Simulation summary

[PBE] orthorhombic Ta₂O₅ (010) in Pmmn, orthorhombic, 6.6 Å thick film: VBM depth below vacuum = 5.61 eV
[PBEsol] SnGe in R-3m, (11-20) surface, 4.4 Å film, hydrogen-capped: VBM depth below vacuum = 4.87 eV
[r2SCAN] MgCdSe2 in R3m, (11-20) surface, 10.8 Å film: VBM depth below vacuum = 6.19 eV
[LDA] trigonal MnZnS₂ (11-20) in P3m1, trigonal, 3.8 Å thick film (remark: not the ground state): VBM depth below vacuum = 5.33 eV
[PBE] rhombohedral RbLuOS (11-20) in R3m, rhombohedral, 5.5 Å thick film: VBM depth below vacuum = 4.20 eV
[PBEsol] rhombohedral Pb₄GeSeTe₄ (11-20) in R3m, rhombohedral, 8.8 Å thick film: VBM depth below vacuum = 4.75 eV
[rSCAN] orthorhombic Ga₂AlAs₃ (100) in Imm2, orthorhombic, 10.2 Å thick film: VBM depth below vacuum = 5.40 eV
[rev-vdW-DF2] monoclinic ordered WS₁.₅Se₀.₅ in Cm, monoclinic, 2D slab, 1 monolayer (remark: doubtful): VBM depth below vacuum = 5.54 eV
[rSCAN] HfSeTe, sheet: VBM depth below vacuum = 4.89 eV
[PBE] CGeSi6 in P3m1, (11-20) surface, 9.2 Å film: VBM depth below vacuum = 4.93 eV
[HSE06@PBE] monoclinic ordered Ga₀.₅Al₀.₅As (010) in Cm, monoclinic, 6.0 Å thick film: VBM depth below vacuum = 5.55 eV
[PBE] Ga₆Se₅S, Se-site As (site 5 of 5) in a sheet, 1-in-15 replacement: VBM depth below vacuum = 5.52 eV
[LDA] trigonal ordered Ge₀.₂₅Si₀.₇₅ (11-20) in P3m1, trigonal, H-capped slab of thickness 3.8 Å: VBM depth below vacuum = 5.72 eV
[PBEsol] Mg3Zn2O5 in Immm, (010) surface, 8.5 Å film: VBM depth below vacuum = 5.19 eV
[PBE] SrH₂, (111)-oriented film, around 10 Å in thickness: VBM depth below vacuum = 4.19 eV
[r2SCAN+rVV10] rhombohedral ordered Sn₀.₅Ge₀.₅Se₀.₅Te₀.₅ (11-20) in R3m, rhombohedral, 8.4 Å thick film: VBM depth below vacuum = 4.98 eV
[HSE06@PBE] 3C-SiC in F-43m, (110) surface, 15.4 Å film, hydrogen-capped: VBM depth below vacuum = 5.67 eV
[PBE+D3(BJ)] 2H-PbI2 in P-3m1, sheet, 1 layer: VBM depth below vacuum = 6.32 eV
[r2SCAN] GaAlN2, (11-20) film, about 8 Å thick: VBM depth below vacuum = 5.92 eV
[r2SCAN+D4] orthorhombic ordered InSe₀.₇₅S₀.₂₅ in Pmn2₁, orthorhombic, 2D slab, number of layers: 2 (remark: doubtful): VBM depth below vacuum = 6.09 eV
[PBE+rVV10L] K2BrI in P4/mmm, (110) surface, 11.9 Å film: VBM depth below vacuum = 5.26 eV
[HSE06@PBE] cristobalite-like GeSe₂ (110) in I-42d, tetragonal, 10.2 Å thick film: VBM depth below vacuum = 6.69 eV
[LDA] rhombohedral ordered Cd₀.₄Zn₀.₆S₀.₈Se₀.₂ (11-20) in R3m, rhombohedral, 8.0 Å thick film: VBM depth below vacuum = 6.33 eV
[WC] monoclinic MgSiO₃ (100) in C2/m, monoclinic, 20.7 Å thick film: VBM depth below vacuum = 6.54 eV